DFT results

a-SiO2 (4.1 OH/nm²), reaction O-H* + Ti(NMe2)4 → O-Ti(NMe2)3* + HNMe2 (Ti(NMe2)4 = tetrakis(dimethylamido)titanium) at a full inhibitor layer of acetic acid (bound by AcOH + OH* → C2H3O2* + H2O; 3.4 per nm²), slab cell with a surface area of 1.45 nm² by r2SCAN+rVV10 (remark: not checked against measurements; from a constrained structure, not a true saddle; one patch of a glass that a learned potential made; the slab has a lower form) -> transition-state energy (relative to the separated reactants) 0.14 eV, activation barrier (from the adsorbed state) 0.88 eV, shift of the transition-state energy by the inhibitor (inhibited less uninhibited surface, each at its best site) 1.51 eV
Ru(0001) (clean surface), reaction Ru(chd)(CO)3 → C9H7O3Ru* + H* (by C-H scission; Ru(chd)(CO)3 = tricarbonyl(1,3-cyclohexadiene)ruthenium) at a full inhibitor layer of butanal (bound by butanal → C4H7O* + ½ H2; 3.8 per nm²), less one molecule per cell,, slab cell with a surface area of 1.57 nm² by r2SCAN+rVV10 (remark: not checked against measurements; an unconfirmed saddle; the inhibitors move aside, over an unknown barrier) -> transition-state energy (relative to the separated reactants) -0.28 eV, activation barrier (from the adsorbed state) 0.45 eV, shift of the transition-state energy by the inhibitor (inhibited less uninhibited surface, each at its best site) 2.70 eV
W(110) (clean surface), reaction Hf(MeCp)2Me(OMe) → Hf(MeCp)2(OMe)* + Me* (Hf(MeCp)2Me(OMe) = methoxo(methyl)bis(methylcyclopentadienyl)hafnium) at a full inhibitor layer of butylphosphonic acid (bound by BuPO3H2 → PC4H10O3* + ½ H2; 5.4 per nm²), slab cell with a surface area of 1.48 nm² by r2SCAN+rVV10 (remark: not checked against measurements; a surface atom is drawn up, over an unknown barrier; from a constrained structure, not a true saddle; its electronic state is in doubt; the inhibitors move aside, over an unknown barrier) -> transition-state energy (relative to the separated reactants) 11.43 eV, activation barrier (from the adsorbed state) 12.05 eV, shift of the transition-state energy by the inhibitor (inhibited less uninhibited surface, each at its best site) 14.51 eV
a-HfO2 (6.7 OH/nm²), reaction O-[C3H7Cl2Si]* + HfCp(NMe2)3 → O-Hf(C5H5)(NMe2)2* + [C3H7Cl2Si]NMe2* (HfCp(NMe2)3 = (cyclopentadienyl)tris(dimethylamido)hafnium) at a full inhibitor layer of trichloro(propyl)silane (bound by Si(nPr)Cl3 + H* → SiC3H7Cl2* + HCl; 2.5 per nm²), less one molecule per cell,, slab cell with a surface area of 1.19 nm² by optB88-vdW//r2SCAN+rVV10 (remark: not checked against measurements; one patch of a glass that a learned potential made) -> transition-state energy (relative to the separated reactants) 0.83 eV, activation barrier (from the adsorbed state) 2.25 eV
amorphous Si3N4 with 4.3 NH2 and 4.3 NH per nm², reaction N-H* + Mo(MeCp)(CO)2(NO) → N-Mo(CO)2(NO)* + MeCpH (Mo(MeCp)(CO)2(NO) = dicarbonyl(methylcyclopentadienyl)(nitrosyl)molybdenum) at a full inhibitor layer of acetic acid (bound by AcOH + NH2* → C2H3O2* + NH3; 4.3 per nm²), 1.16 nm² cell by optB88-vdW//r2SCAN+rVV10 (remark: not checked against measurements; its edge-sharing tetrahedra may be unusually reactive; one patch of a glass that a learned potential made; the slab has a lower form) -> transition-state energy (relative to the separated reactants) 1.66 eV, activation barrier (from the adsorbed state) 2.74 eV, shift of the transition-state energy by the inhibitor (inhibited less uninhibited surface, each at its best site) 1.21 eV, reaction energy (from the separated reactants to the adsorbed products) 0.15 eV, reaction energy (from the separated reactants to the separated products) 1.15 eV
a-Al2O3 (7.2 OH/nm²), reaction O-H* + Hf(MeCp)2Me2 → O-Hf(MeCp)2Me* + CH4 (Hf(MeCp)2Me2 = dimethylbis(methylcyclopentadienyl)hafnium), slab cell with a surface area of 2.22 nm² by r2SCAN+rVV10 (remark: this method missed its lab check on barriers; one patch of a glass that a learned potential made; the slab has a lower form) -> transition-state energy (relative to the separated reactants) -0.78 eV
clean TiN(100), reaction [C2H6N]* + Mo(PhEt)2 → [C2H6N]Mo(PhEt)* + PhEt (Mo(PhEt)2 = bis(ethylbenzene)molybdenum) at a full inhibitor layer of bis(dimethylamino)dimethylsilane (bound by SiMe2(NMe2)2 → SiC4H12N* + C2H6N*; 1.1 per nm²), slab cell with a surface area of 1.78 nm² by r2SCAN+rVV10 (remark: not checked against measurements; a structure isn't fully relaxed; from a constrained structure, not a true saddle; the true top may be higher) -> transition-state energy (relative to the separated reactants) 1.34 eV